{"compound": "(11-24)-oriented ditungsten trinitride surface", "space_group": "P63/mcm", "method": "r2SCAN", "work function Φ [eV]": 4.52}
{"compound": "(110)-oriented B2 ruthenium monoaluminide surface", "space_group": "Pm-3m", "method": "PBEsol", "work function Φ [eV]": 4.80}
{"compound": "(112)-oriented ordered W0.5Mo0.5 surface", "space_group": "Cmmm", "method": "r2SCAN", "work function Φ [eV]": 4.36}
{"compound": "Hf3Ni4Si4", "space_group": "Immm", "system": "(011) surface, no spin", "method": "r2SCAN", "work function Φ [eV]": 4.08}
{"compound": "(110)-oriented Zr3Zn17 surface", "space_group": "Im-3", "method": "r2SCAN", "work function Φ [eV]": 4.11}
{"compound": "(10-10)-oriented Y2CuAl3 surface", "space_group": "P63/mmc", "method": "r2SCAN", "work function Φ [eV]": 3.17}
{"compound": "(101)-oriented Co2NbAl surface", "space_group": "I4/mmm", "method": "r2SCAN", "work function Φ [eV]": 4.38}
{"compound": "(201)-oriented ZrIrSi surface", "space_group": "Pnma", "method": "r2SCAN", "work function Φ [eV]": 4.02}
{"compound": "(3-1-24)-oriented SnGe6 surface", "space_group": "R-3", "method": "r²SCAN+rVV10", "work function Φ [eV]": 4.55}
{"compound": "(0001)-oriented YNb4S8 surface", "space_group": "P63/mmc", "method": "r2SCAN", "work function Φ [eV]": 2.73}
{"compound": "(001)-oriented Zr3Ni surface", "space_group": "I-42m", "method": "r2SCAN", "work function Φ [eV]": 3.20}
{"compound": "(0001)-oriented Ti3O surface", "space_group": "P-31c", "method": "r²SCAN+rVV10", "work function Φ [eV]": 4.67}
{"compound": "(011)-oriented Ta2NiRhBe2 surface", "space_group": "Cmcm", "system": "no spin", "method": "r2SCAN", "work function Φ [eV]": 4.05}
{"compound": "(01-15)-oriented TiTa4N3 surface", "space_group": "R-3m", "method": "r2SCAN", "work function Φ [eV]": 3.93}
{"compound": "(11-20)-oriented CaCu5-type YCu5 surface", "method": "r2SCAN", "work function Φ [eV]": 3.98}
{"compound": "ZrNi4Sn", "space_group": "F-43m", "system": "(110) surface", "method": "r2SCAN", "work function Φ [eV]": 4.28}